{"formula": "Si–Si bond scission by OH⁻ in water for the silicon model cluster SiF₃–SiH₂OH", "case": "3 further explicit waters, etchant at 1 mol/L, associative path", "xc": "LC-ωPBE-D3(BJ)/SMD//B3LYP-D4", "remark": "this method missed its lab check", "G(reactant complex) − G(separated reactants) at 25 °C [kJ/mol]": -21.4, "ΔG‡(TS1) vs. separated reactants (Si–O formation + H transfer, 25 °C) [kJ/mol]": -9.4, "relative free energy ΔG of the adduct IM1 at 25 °C (separated reactants taken as zero) [kJ/mol]": -75.6, "Gibbs energy of the second transition state relative to the separated reactants (Si-O forms, Si-Si breaks and H transfer, 25 °C) [kJ/mol]": 37.0, "ΔG(IM2) relative to isolated reactants (bond cleaved, new group on central atom, T = 25 °C) [kJ/mol]": -2.0, "Gibbs free energy of TS3 (3 H transfers) relative to the separated reactants at 25 °C [kJ/mol]": 11.4}
{"formula": "attack of two HF on the Si–O bond of Si(NH₂)(OH)₂–OSiH₃ (SiON cluster model) in water", "case": "3 further explicit waters, etchant at 1 mol/L, its parts already together, associative path", "xc": "ωB97M-V/SMD//B3LYP-D4", "remark": "this method missed its lab check", "G(reactant complex) − G(separated reactants) at 25 °C [kJ/mol]": -7.3, "free energy of TS1 with respect to the isolated reactants at 25 °C (Si–F formation with 2 H transfers) [kJ/mol]": 10.3, "relative free energy ΔG of the adduct IM1 at 25 °C (separated reactants taken as zero) [kJ/mol]": -41.6, "free energy of the second transition state (Si-F bond formation with 3 hydrogen transfers) with respect to the isolated reactants at 25 °C [kJ/mol]": -0.6, "G_rel of intermediate 2 (adduct, 25 °C, reference: reactants at infinite separation) [kJ/mol]": -46.3, "Gibbs free energy of TS3 (3 H transfers) relative to the separated reactants at 25 °C [kJ/mol]": -20.8}
{"formula": "the aqueous oxidation of the Si-H bond of SiH2(OH)-H by H2O2", "case": "3 further explicit waters, etchant at 1 mol/L, multistep oxidation", "xc": "ωB97M-V/C-PCM//B3LYP-D4", "remark": "this method missed its lab check", "G(reactant complex) − G(separated reactants) at 25 °C [kJ/mol]": 22.7, "relative Gibbs energy of the intermediate adduct (25 °C, separated reactants taken as zero) [kJ/mol]": 82.3, "free energy of the second transition state (H–O bond forming, Si–H and O–O bonds breaking, hydrogen transfer) with respect to the isolated reactants at 25 °C [kJ/mol]": 113.2, "ΔGPC relative to isolated reactants (T = 25 °C) [kJ/mol]": -429.8}
{"formula": "wet-etch step in which aqueous F⁻ breaks the Si-O bond of the SiO₂ cluster model SiF₃-OSi(OH)₃", "case": "no further explicit waters, etchant at 1 mol/L, associative path", "xc": "PBE0-D3(BJ)/SMD//B3LYP-D4", "remark": "this method missed its lab check; with so few waters the separated reactants lie too high, so the etchant seems too reactive", "G(reactant complex) − G(separated reactants) at 25 °C [kJ/mol]": -54.0, "free energy of the Si–F bond-forming transition state TS1 relative to the isolated reactants at 25 °C [kJ/mol]": -48.7, "relative Gibbs energy of the intermediate adduct (25 °C, separated reactants taken as zero) [kJ/mol]": -110.4, "ΔGPC relative to isolated reactants (T = 25 °C) [kJ/mol]": 32.3}
{"formula": "Mo-O bond breaking by OH⁻(aq) in MoO₃ modeled as a MoO₂(OH)-OMoO₂OH cluster", "case": "4 further explicit waters, etchant at 1 mol/L, hydrolysis", "xc": "ωB97M-V/C-PCM//B3LYP-D4", "remark": "this method missed its lab check; includes the metal's uptake of water; the metal may hold too few waters; forms with a further bridge, which can be much lower, were left out", "G(reactant complex) − G(separated reactants) at 25 °C [kJ/mol]": -111.5, "G(TS) − ΣG(isolated reactants) for Mo–O bond cleavage at 25 °C [kJ/mol]": -88.7, "ΔGPC relative to isolated reactants (T = 25 °C) [kJ/mol]": -93.8}
{"formula": "aqueous etch step in which water breaks the Si-H bond of SiH₂(SiH₃)-H (cluster model for silicon) with the aid of NH₃", "case": "3 further explicit waters, etchant at 1 mol/L, associative path", "xc": "DLPNO-CCSD(T)/CBS//B3LYP-D4 plus ωB97M-V/SMD solvation", "remark": "this method missed its lab check", "G(reactant complex) − G(separated reactants) at 25 °C [kJ/mol]": 31.6, "ΔG‡(TS1) vs. separated reactants (Si–O formation + H transfer, 25 °C) [kJ/mol]": 89.9, "relative Gibbs energy of the intermediate adduct (25 °C, separated reactants taken as zero) [kJ/mol]": 83.8, "Gibbs energy of the second transition state relative to the separated reactants (Si-N forms, Si-H breaks and H transfer, 25 °C) [kJ/mol]": 104.1, "ΔGPC relative to isolated reactants (T = 25 °C) [kJ/mol]": -24.2}
{"formula": "H₃O⁺-assisted aqueous reaction of HF with the low-k SiOCH model cluster Si(OSiH₃)₂(CH₃)-OSiH₃ that breaks the Si–O bond", "case": "3 further explicit waters, etchant at 1 mol/L, its parts already together, associative path", "xc": "PBE0-D3(BJ)/SMD//B3LYP-D4", "remark": "this method missed its lab check", "G(reactant complex) − G(separated reactants) at 25 °C [kJ/mol]": 27.7, "free energy of TS1 with respect to the isolated reactants at 25 °C (Si–F formation with 2 H transfers) [kJ/mol]": 90.3, "relative free energy ΔG of the adduct IM1 at 25 °C (separated reactants taken as zero) [kJ/mol]": 88.7, "G_rel of intermediate 2 (adduct, 25 °C, reference: reactants at infinite separation) [kJ/mol]": 64.7, "ΔGPC relative to isolated reactants (T = 25 °C) [kJ/mol]": 24.2}
{"formula": "the aqueous cleavage of the Si-C bond of SiF3-CH3 (a cluster model of a low-k organosilicate) by water", "case": "6 further explicit waters, in pure water, associative path", "xc": "LC-ωPBE-D3(BJ)/SMD//B3LYP-D4", "remark": "this method missed its lab check", "G(reactant complex) − G(separated reactants) at 25 °C [kJ/mol]": 25.9, "free energy of the Si–O bond-forming transition state TS1 relative to the isolated reactants at 25 °C [kJ/mol]": 38.9, "relative free energy ΔG of the adduct IM1 at 25 °C (separated reactants taken as zero) [kJ/mol]": 31.7, "G_rel of intermediate 2 (adduct, 25 °C, reference: reactants at infinite separation) [kJ/mol]": 20.6, "Gibbs free energy of TS3 relative to separated reactants, Si-C cleavage with H transfer, at 25 °C [kJ/mol]": 140.8, "ΔGPC relative to isolated reactants (T = 25 °C) [kJ/mol]": -68.5}
{"formula": "oxidation of the Si-Si bond in the SiH₃-SiH₃ cluster (a model for silicon) by H₂O₂ in aqueous medium", "case": "2 further explicit waters, etchant at 1 mol/L, multistep oxidation", "xc": "PBE0-D3(BJ)/SMD//B3LYP-D4", "remark": "this method missed its lab check", "G(reactant complex) − G(separated reactants) at 25 °C [kJ/mol]": 28.2, "free energy of the Si–O bond-forming transition state TS1 relative to the isolated reactants at 25 °C [kJ/mol]": 120.4, "ΔG (separated reactants → intermediate, bond uncleaved, T = 25 °C) [kJ/mol]": 111.4, "ΔG(isolated reactants → TS2) at 25 °C (Si-O forms while Si-Si and O-O break in TS2) [kJ/mol]": 111.8, "ΔGPC relative to isolated reactants (T = 25 °C) [kJ/mol]": -453.0}
{"formula": "water-phase oxidation of Si-Si in the silicon model cluster SiH(OH)₂-SiH₃ by H₂O₂ with the F⁻ anion", "case": "3 further explicit waters, etchant at 1 mol/L, its parts already together, multistep oxidation", "xc": "ωB97M-V/SMD//B3LYP-D4", "remark": "this method missed its lab check", "G(reactant complex) − G(separated reactants) at 25 °C [kJ/mol]": 3.3, "ΔG‡(TS1) vs. separated reactants (Si–O formation + H transfer, 25 °C) [kJ/mol]": 54.3, "relative Gibbs energy of the intermediate adduct (25 °C, separated reactants taken as zero) [kJ/mol]": 49.9, "relative free energy ΔG of transition state 2 (2 H transfers accompanying Si–O formation and rupture of Si–Si and O–O) at 25 °C with the separated reactants taken as zero [kJ/mol]": 63.0, "ΔGPC relative to isolated reactants (T = 25 °C) [kJ/mol]": -542.4}
{"formula": "aqueous germanium–germanium bond oxidation in the Ge(OH)F₂–GeH₃ cluster model of Ge with peracetic acid as the oxidant", "case": "3 further explicit waters, etchant at 1 mol/L, multistep oxidation", "xc": "PBE0-D3(BJ)/SMD//B3LYP-D4", "remark": "this method missed its lab check", "G(reactant complex) − G(separated reactants) at 25 °C [kJ/mol]": 26.1, "Gibbs energy of the first intermediate relative to the separated reactants (with the bond broken and nothing in its place, 25 °C) [kJ/mol]": 44.7, "Gibbs energy of the second reaction intermediate referenced to the infinitely separated reactants (after bond scission, with no group in its place, 25 °C) [kJ/mol]": 44.9, "Gibbs energy of the third transition state relative to the separated reactants (Ge-O forms, O-O breaks and 2 H transfers, 25 °C) [kJ/mol]": 86.1, "ΔGPC relative to isolated reactants (T = 25 °C) [kJ/mol]": -324.5}
{"formula": "acid-promoted hydrolysis of the Nb–N linkage in NbO(OH)₂-NHNbO(OH)₂, a molecular model of surface-oxidised niobium nitride, by H₃O⁺ in the aqueous phase", "case": "3 further explicit waters, etchant at 1 mol/L, hydrolysis", "xc": "LC-ωPBE-D3(BJ)/SMD//B3LYP-D4", "remark": "this method missed its lab check; includes the metal's uptake of water; the metal may hold too few waters; forms with a further bridge, which can be much lower, were left out", "G(reactant complex) − G(separated reactants) at 25 °C [kJ/mol]": -79.2, "G(TS) − ΣG(isolated reactants) for Nb–N bond cleavage at 25 °C [kJ/mol]": -52.4, "ΔGPC relative to isolated reactants (T = 25 °C) [kJ/mol]": -132.1}
{"formula": "NH₂O⁻-induced rupture of the Si–C bond of Si(OH)₂F-CH₂SiH₃ (a molecular model of SiC or SiCO) in aqueous media", "case": "3 further explicit waters, etchant at 1 mol/L, associative path", "xc": "PBE0-D3(BJ)/SMD//B3LYP-D4", "remark": "this method missed its lab check", "G(reactant complex) − G(separated reactants) at 25 °C [kJ/mol]": -38.0, "free energy of TS1 with respect to the isolated reactants at 25 °C (Si–O formation with 2 H transfers) [kJ/mol]": 29.5, "relative free energy ΔG of the adduct IM1 at 25 °C (separated reactants taken as zero) [kJ/mol]": -4.7, "relative free energy of TS2 at 25 °C (Si-O bond formation, separated reactants taken as zero) [kJ/mol]": 62.7, "G_rel of intermediate 2 (adduct, 25 °C, reference: reactants at infinite separation) [kJ/mol]": 52.1, "Gibbs free energy of TS3 relative to separated reactants, Si-C cleavage with H transfer, at 25 °C [kJ/mol]": 107.7}
{"formula": "the aqueous cleavage of the Si-N bond of Si(SiH3)2(NH2)-NHSiH3 (a cluster model of silicon-rich nitride) by HF with H3O⁺", "case": "3 further explicit waters, etchant at 1 mol/L, its parts already together, associative path", "xc": "LC-ωPBE-D3(BJ)/SMD//B3LYP-D4", "remark": "this method missed its lab check", "G(reactant complex) − G(separated reactants) at 25 °C [kJ/mol]": -25.3, "free energy of TS1 with respect to the isolated reactants at 25 °C (Si–F formation with 2 H transfers) [kJ/mol]": -14.5, "relative free energy ΔG of the adduct IM1 at 25 °C (separated reactants taken as zero) [kJ/mol]": -44.0, "relative Gibbs energy of TS2 (hydrogen transfer, 25 °C, separated reactants as zero) [kJ/mol]": -42.6, "G_rel of intermediate 2 (adduct, 25 °C, reference: reactants at infinite separation) [kJ/mol]": -56.9, "ΔGPC relative to isolated reactants (T = 25 °C) [kJ/mol]": -91.8}
{"formula": "the aqueous cleavage of the W-O bond of WO2(OH)-OWO2OH (a cluster model of WO3) by water", "case": "1 further explicit water, in pure water, hydrolysis", "xc": "ωB97M-V/C-PCM//B3LYP-D4", "remark": "this method missed its lab check; includes the metal's uptake of water; the metal may hold too few waters; forms with a further bridge, which can be much lower, were left out", "G(reactant complex) − G(separated reactants) at 25 °C [kJ/mol]": -33.5, "G(TS) − ΣG(isolated reactants) for W–O bond cleavage at 25 °C [kJ/mol]": -8.2, "ΔGPC relative to isolated reactants (T = 25 °C) [kJ/mol]": 9.5}
{"formula": "the aqueous cleavage of the Si-H bond of Si-H at a corner of a ten-atom cage cut from silicon and capped with H, as on a (111) face (a cluster model of silicon) by HF2⁻ with NH4⁺", "case": "3 further explicit waters, etchant at 1 mol/L, its parts already together, direct path with no adduct", "xc": "LC-ωPBE-D3(BJ)/SMD//B3LYP-D4", "remark": "this method missed its lab check", "G(reactant complex) − G(separated reactants) at 25 °C [kJ/mol]": 24.3, "free energy change at 25 °C from the separate reactants to the transition state for Si-F bond making, Si-H bond breaking and H transfer [kJ/mol]": 136.1, "ΔGPC relative to isolated reactants (T = 25 °C) [kJ/mol]": -3.0}